DFT results

Crystal; Space group; Theory; E_form [eV per atom]; observed
rubidium magnesium neptunium sulfide Rb2MgNp2S6; C2/m; r2SCAN+rVV10; -1.75; -
yttrium zirconium aluminum nitride Y2ZrAlN; P4/mmm; r2SCAN meta-GGA; -0.98; -
C14H14N6O; Cc; r2SCAN+rVV10; 0.09; -
lanthanum nickel rhodium germanide LaNiRhGe2; P4/nmm; r2SCAN meta-GGA; -0.86; -
YAg2Ga2; P4/nmm; r2SCAN meta-GGA; -0.35; -
radium copper scandium oxide Ra4Cu2Sc2O9; Fmmm; r2SCAN meta-GGA; -2.61; -
palladium aluminum silicide Pd8Al2Si; C2/m; r2SCAN meta-GGA; -0.65; -
alpha-PbF2; Pnma; r2SCAN meta-GGA; -2.56; formation enthalpy = -664 kJ/mol (orthorhombic)
lanthanum molybdenum germanide LaMoGe3; P63/mmc; r2SCAN meta-GGA; -0.51; -
Ba2TiSe3S; Immm; r2SCAN+rVV10; -2.00; -
niobium iron arsenide Nb6FeAs2; P-62m; r2SCAN meta-GGA; -0.39; -
TcSCl3; P1; r2SCAN+rVV10; -0.82; -
intermetallic BaPdPt2; R-3m; r2SCAN meta-GGA; -0.69; -
intermetallic Y5Ir2; C2/c; r2SCAN meta-GGA; -0.69; -
LuTiO3Cl; C2/m; r2SCAN meta-GGA; -3.37; -
intermetallic La3Mg4Pt4; Immm; r2SCAN meta-GGA; -0.96; -
KCdBr2Cl; P21/m; r2SCAN+rVV10; -1.53; -
intermetallic V6WMo; P4/mmm; r2SCAN meta-GGA; -0.06; -
cobalt aluminum silicide Co4Al5Si; C2/m; r2SCAN meta-GGA; -0.38; -
intermetallic BaMgGa2; Pnma; r2SCAN meta-GGA; -0.43; -
yttrium nickel phosphide Y3Ni7P4; C2/m; r2SCAN meta-GGA; -0.93; -
CuSb2Xe2F16; P21/c; r2SCAN+rVV10; -1.90; -
intermetallic Ba5Pd2Bi; I4/mcm; r2SCAN meta-GGA; -0.67; -
intermetallic LaAg7Ga5; Imm2; r2SCAN meta-GGA; -0.16; -